Computed values

- V2Zr2GeSi (P4mm): SevenNet-0 (machine-learned potential) elastic stiffness c44 52.27 GPa, highest Γ-point phonon frequency of the simulation cell 344.3 cm⁻¹, Poisson's ratio (Hill) 0.388
- Sr2H2O2ClBr (P3m1): MACE-MPA-0 (machine-learned potential) elastic stiffness c44 10.46 GPa, Poisson's ratio (Hill) 0.310, isotropic aggregate V_P 3.991 km s⁻¹, transverse sound velocity v_t of the polycrystalline aggregate 2.094 km s⁻¹, Debye temperature from elastic wave velocities 256.6 K
- Pd3Mo (I4/mmm): EAM (force field) elastic stiffness c44 55.39 GPa, highest Γ-point phonon frequency of the simulation cell 202.5 cm⁻¹, Poisson's ratio (Hill) 0.401, isotropic aggregate V_P 4.140 km s⁻¹, transverse sound velocity v_t of the polycrystalline aggregate 1.685 km s⁻¹, Debye temperature from elastic wave velocities 227.5 K
- Pd2S (P63/mmc): PET-MAD-S 1.6 (machine-learned potential) elastic stiffness c44 47.70 GPa, Poisson's ratio (Hill) 0.403, isotropic aggregate V_P 4.663 km s⁻¹, transverse sound velocity v_t of the polycrystalline aggregate 1.882 km s⁻¹, Debye temperature from elastic wave velocities 252.2 K